Computed values

Compound, Symmetry, Method, ΔEf [eV/atom]
Pd11Ag24Bi, No. 8, r2SCAN meta-GGA, -0.06
Ra2CdO3, No. 71, r2SCAN+rVV10, -2.15
Ni2IrPt2, No. 107, r2SCAN meta-GGA, -0.04
ZnSc2O4, Fd-3m, HSE06 hybrid DFT, -3.08
La2O2Te, No. 38, r2SCAN meta-GGA, -3.25
BiSc2SbO8, No. 8, r2SCAN+rVV10, -2.39
BaGa4O7, No. 176, r2SCAN meta-GGA, -2.32
Tl2InTi15O12Te6, No. 123, r2SCAN meta-GGA, -2.05
Zr13Nb3N16, No. 221, r2SCAN meta-GGA, -1.78
Cu3Mg2SbO6, No. 12, r2SCAN+rVV10, -1.73
CoScAlO4, No. 10, r2SCAN+U, -2.96
Ra4P2S, No. 122, r2SCAN+rVV10, -1.46
KS6, No. 1, r2SCAN+rVV10, -0.33
V3Co4Be7Si, Fm-3m, r2SCAN meta-GGA, -0.29
BaW24Al4B24As2, P-42m, r2SCAN meta-GGA, -0.38
CuHgTeBr, No. 51, HSE06+D3, -0.29